DFT results

AlRu4Sc5 [P4/mmm] by DFT (r2SCAN) => shear modulus 57.1 GPa, Young's modulus 149 GPa, Poisson ratio 0.31, density 6.43 g/cm³, hydrostatic bulk modulus 129 GPa, universal anisotropy index 0.20
PuSrO2Br [P2_1/m] by r2SCAN+U => electrons per atom (filled shells, Br 4p) 5.5, band centre from the valence band top (filled shells, Br 4p) -4.50 eV